Simulation summary

We ran PBE0-D3(BJ)//ωB97X-D3(BJ) on the gas-phase dissociation MoCl(NCMe) → MoCl + MeCN (NCMe: acetonitrile) (remark: not checked against measurements; a ground state's spin is unsure) and found that its bond dissociation energy at 0 K is 1.48 eV.
We ran r2SCAN-D4//ωB97X-D3(BJ) on the dissociation of gaseous Zr(NH$_2$)$_4$ into Zr(NH$_2$)$_3$ and NH$_2$ (remark: not checked against measurements) and found that its bond dissociation energy at 0 K is 4.02 eV.
We ran r2SCAN-D4//ωB97X-D3(BJ) on the BBr$_2$ + Cl channel of gas-phase BClBr$_2$ dissociation (remark: not checked against measurements) and found that its bond dissociation energy at 0 K is 4.89 eV.
We ran r2SCAN-D4//ωB97X-D3(BJ) on the gas-phase dissociation SiCl3(OMe) → SiCl3 + OCH3 (remark: not checked against measurements) and found that its bond dissociation energy at 0 K is 4.66 eV.